{"compound": "Si(110), with one H on each top Si atom", "system": "reaction Si-H* + Si3H8 → Si-SiH2(SiH3)* + SiH4, 1.25 nm² cell, gas at 10 Pa", "method": "transition-state theory on ωB97M-V//r2SCAN+rVV10", "remark": "r2SCAN+rVV10 missed its lab check on sticking probabilities; with estimated vibrations", "log10(net TOF / s⁻¹) at 150 °C, without competing reactions": -28.6, "log10(net TOF / s⁻¹) at 250 °C, without competing reactions": -23.2, "log10(net TOF / s⁻¹) at 350 °C, without competing reactions": -19.6, "log10(net TOF / s⁻¹) at 450 °C, without competing reactions": -16.9}
{"compound": "amorphous Ta2O5 film surface with an areal OH density of 4.7/nm²", "system": "reaction Mo(MeCp)(CO)2(NO) → Mo(MeCp)(CO)(NO)* + CO (Mo(MeCp)(CO)2(NO) = dicarbonyl(methylcyclopentadienyl)(nitrosyl)molybdenum), 1.27 nm² cell, gas at 10 Pa", "method": "transition-state theory on r2SCAN+rVV10", "remark": "this method missed its lab check on sticking probabilities; one patch of a glass that a learned potential made; other bonds change too; the slab has a lower form; with estimated vibrations", "log10(net TOF / s⁻¹) at 150 °C, without competing reactions": -4.6, "log10(net TOF / s⁻¹) at 250 °C, without competing reactions": -4.2, "log10(net TOF / s⁻¹) at 350 °C, without competing reactions": -3.9, "log10(net TOF / s⁻¹) at 450 °C, without competing reactions": -3.7}
{"compound": "α-cristobalite SiO2(101) at a coverage of 4.9 Cl nm⁻²", "system": "reaction RuCp2 → Ru(C5H5)* + C5H5* (opening one of the surface's Si-O bonds; RuCp2 = bis(cyclopentadienyl)ruthenium), 1.63 nm² cell, gas at 10 Pa", "method": "transition-state theory on optB88-vdW//r2SCAN+rVV10", "remark": "r2SCAN+rVV10 missed its lab check on sticking probabilities; other bonds change too; the product can fall back, so it assumes a further step that takes 1 s; with estimated vibrations", "log10(net TOF / s⁻¹) at 150 °C, without competing reactions": -72.7, "log10(net TOF / s⁻¹) at 250 °C, without competing reactions": -61.1, "log10(net TOF / s⁻¹) at 350 °C, without competing reactions": -53.3, "log10(net TOF / s⁻¹) at 450 °C, without competing reactions": -47.6}
{"compound": "bare ruthenium(0001)", "system": "reaction [C8H17O3P]H* + Hf(NMe2)4 → [C8H17O3P]Hf(NMe2)3* + HNMe2 (Hf(NMe2)4 = tetrakis(dimethylamido)hafnium) at a full inhibitor layer of octylphosphonic acid (bound by OctPO3H2 → PC8H18O3* + ½ H2; 5.7 per nm²), less one molecule per cell,, 1.57 nm² cell, gas at 10 Pa", "method": "transition-state theory on optB88-vdW//r2SCAN+rVV10", "remark": "not checked against measurements; a lower path may exist; from a constrained structure, not a true saddle; the final products' energy is unknown; the reference layer relaxed to a lower form; with estimated vibrations", "log10(net TOF / s⁻¹) at 150 °C, without competing reactions": -64.4, "log10(net TOF / s⁻¹) at 250 °C, without competing reactions": -53.4, "log10(net TOF / s⁻¹) at 350 °C, without competing reactions": -45.8}